DFT results

| compound | symmetry | method | CBM effective mass [m_e] |
|---|---|---|---|
| CaBr₂·4H₂O | P1̄ | r²SCAN+rVV10 | 0.39 |
| Cl₈Na₂PbTc | P2/m | r²SCAN+rVV10 | 34.00 |
| CrF₄In | C2/m | r²SCAN+U+rVV10 | 7.40 |
| cadmium gallium oxide spinel | - | r²SCAN | 0.24 |
| C₂₆H₁₆N₆ | P1̄ | r²SCAN+rVV10 | 5.90 |
| CaAgPaS4 | Imma | r²SCAN+rVV10 | 4.70 |
| F₁₂NaRb₂Rh₃ | R3̄m | r²SCAN | 4.90 |
| N₄PmTb₃ | P2/c | r²SCAN | 0.17 |